Task: estimate the r2SCAN meta-GGA result for Ti6C2N [P42/mnm].
Answer: averaged Ti self-IFC 222 N/m, averaged C self-IFC 244 N/m and averaged N self-IFC 241 N/m

Task: estimate the r2SCAN meta-GGA result for SmCrS3 [Pnma].
Answer: averaged Sm self-IFC 112 N/m, averaged Cr self-IFC 180 N/m and averaged S self-IFC 131 N/m

Task: estimate the r2SCAN+U+rVV10 result for MnTiF6·6H2O [R-3].
Answer: averaged Mn self-IFC 167 N/m, averaged Ti self-IFC 509 N/m, averaged O self-IFC 589 N/m, averaged H self-IFC 278 N/m and averaged F self-IFC 122 N/m

Q: What does r2SCAN+rVV10 give for MgInAlSe4 [I-4]?
A: The averaged Mg self-IFC is 97 N/m, the averaged In self-IFC is 147 N/m, the averaged Al self-IFC is 176 N/m and the averaged Se self-IFC is 125 N/m.

Task: estimate the r2SCAN+rVV10 result for K6MnSe4 [P63mc].
Answer: averaged K self-IFC 32 N/m, averaged Mn self-IFC 95 N/m and averaged Se self-IFC 64 N/m

Q: What does r2SCAN meta-GGA give for Sr2Ge3O8 [C2/m]?
A: The averaged Sr self-IFC is 149 N/m, the averaged Ge self-IFC is 419 N/m and the averaged O self-IFC is 235 N/m.

Task: estimate the r2SCAN+U result for FeV2O6 [C2/m].
Answer: averaged Fe self-IFC 136 N/m, averaged V self-IFC 622 N/m and averaged O self-IFC 245 N/m

Q: What does r2SCAN meta-GGA give for Ru2MnGe [Fm-3m]?
A: The averaged Ru self-IFC is 188 N/m, the averaged Mn self-IFC is 198 N/m and the averaged Ge self-IFC is 163 N/m.

Task: estimate the r2SCAN meta-GGA result for NaMgBO3 [C2/c].
Answer: averaged Na self-IFC 50 N/m, averaged Mg self-IFC 177 N/m, averaged B self-IFC 638 N/m and averaged O self-IFC 320 N/m

Task: estimate the r2SCAN meta-GGA result for AgP2 [P21/c].
Answer: averaged Ag self-IFC 58 N/m and averaged P self-IFC 194 N/m

Task: estimate the r2SCAN meta-GGA result for C15 MgCu2.
Answer: averaged Mg self-IFC 66 N/m and averaged Cu self-IFC 109 N/m

Task: estimate the r2SCAN meta-GGA result for Ca2CuRh3O8 [Cm].
Answer: averaged Ca self-IFC 146 N/m, averaged Cu self-IFC 152 N/m, averaged Rh self-IFC 490 N/m and averaged O self-IFC 205 N/m

Q: What does r2SCAN meta-GGA give for marcasite-type NiAs2?
A: The averaged Ni self-IFC is 194 N/m and the averaged As self-IFC is 164 N/m.

Task: estimate the r2SCAN meta-GGA result for pure-silica chabazite (SiO2) [R-3m].
Answer: averaged Si self-IFC 802 N/m and averaged O self-IFC 423 N/m

Task: estimate the r2SCAN meta-GGA result for SrPtRuO6 [P312].
Answer: averaged Sr self-IFC 80 N/m, averaged Pt self-IFC 620 N/m, averaged Ru self-IFC 486 N/m and averaged O self-IFC 196 N/m

Q: What does r2SCAN meta-GGA give for SrZrSi2O7 [C2]?
A: The averaged Sr self-IFC is 150 N/m, the averaged Zr self-IFC is 378 N/m, the averaged Si self-IFC is 712 N/m and the averaged O self-IFC is 300 N/m.

Q: What does r2SCAN meta-GGA give for K2AlF5 [P4/mmm]?
A: The averaged K self-IFC is 39 N/m, the averaged Al self-IFC is 416 N/m and the averaged F self-IFC is 133 N/m.

Q: What does r2SCAN meta-GGA give for MAB phase Mn2AlB2?
A: The averaged Mn self-IFC is 214 N/m, the averaged Al self-IFC is 154 N/m and the averaged B self-IFC is 239 N/m.

Q: What does r2SCAN+rVV10 give for AlSbSe4 [C2/m]?
A: The averaged Al self-IFC is 104 N/m, the averaged Sb self-IFC is 172 N/m and the averaged Se self-IFC is 101 N/m.

Task: estimate the r2SCAN meta-GGA result for ScAlIrO6 [P-31c].
Answer: averaged Sc self-IFC 166 N/m, averaged Al self-IFC 288 N/m, averaged Ir self-IFC 794 N/m and averaged O self-IFC 241 N/m

Task: estimate the r2SCAN+rVV10 result for SrSb2F12 [P-1].
Answer: averaged Sr self-IFC 76 N/m, averaged Sb self-IFC 809 N/m and averaged F self-IFC 166 N/m

Task: estimate the r2SCAN+U+rVV10 result for CaPbMnCl6 [P-31c].
Answer: averaged Ca self-IFC 99 N/m, averaged Pb self-IFC 65 N/m, averaged Mn self-IFC 83 N/m and averaged Cl self-IFC 55 N/m

Task: estimate the r2SCAN meta-GGA result for LiRuF6 [R-3].
Answer: averaged Li self-IFC 42 N/m, averaged Ru self-IFC 873 N/m and averaged F self-IFC 164 N/m

Q: What does r2SCAN meta-GGA give for ScTi2N2 [Immm]?
A: The averaged Sc self-IFC is 190 N/m, the averaged Ti self-IFC is 245 N/m and the averaged N self-IFC is 227 N/m.

Task: estimate the r2SCAN+U result for ZnMn(CO3)2 [R-3].
Answer: averaged Zn self-IFC 127 N/m, averaged Mn self-IFC 132 N/m, averaged C self-IFC 895 N/m and averaged O self-IFC 400 N/m

Task: estimate the r2SCAN+U result for TiSnNbO6 [P-31c].
Answer: averaged Ti self-IFC 268 N/m, averaged Sn self-IFC 245 N/m, averaged Nb self-IFC 367 N/m and averaged O self-IFC 181 N/m

Q: What does r2SCAN meta-GGA give for Mg6Ni16As7 [Fm-3m]?
A: The averaged Mg self-IFC is 73 N/m, the averaged Ni self-IFC is 113 N/m and the averaged As self-IFC is 170 N/m.

Task: estimate the r2SCAN meta-GGA result for Sr3Al2MoO9 [P-3m1].
Answer: averaged Sr self-IFC 122 N/m, averaged Al self-IFC 286 N/m, averaged Mo self-IFC 626 N/m and averaged O self-IFC 216 N/m

Task: estimate the r2SCAN meta-GGA result for Sc3RhO6 [R-3].
Answer: averaged Sc self-IFC 251 N/m, averaged Rh self-IFC 496 N/m and averaged O self-IFC 209 N/m

Task: estimate the r2SCAN meta-GGA result for 15R-ZnS.
Answer: averaged Zn self-IFC 112 N/m and averaged S self-IFC 157 N/m

Task: estimate the r2SCAN meta-GGA result for CuF3 [Im-3].
Answer: averaged Cu self-IFC 381 N/m and averaged F self-IFC 138 N/m

Task: estimate the r2SCAN+rVV10 result for YbIn2Se4 [Cccm].
Answer: averaged Yb self-IFC 45 N/m, averaged In self-IFC 133 N/m and averaged Se self-IFC 98 N/m